Calculated properties

At the DFT-r2SCAN level, the (10-14) surface of TiNbC2 [R-3m] shows an adsorption energy of whole H2O in r2SCAN of -0.59 eV. At the DFT-r2SCAN level, orthorhombic NiGe(011) [Pnma, no. 62] shows an adsorption energy of whole H2O in r2SCAN of -0.25 eV. According to DFT-r2SCAN, VFeAs₂(001) [Pbcn, no. 60] has an adsorption energy of whole H2O in r2SCAN of -0.47 eV. At the DFT-r2SCAN level, Hf₃Co₈Ga(01-12) [R3m, no. 160] shows an adsorption energy of whole H2O in r2SCAN of -1.14 eV.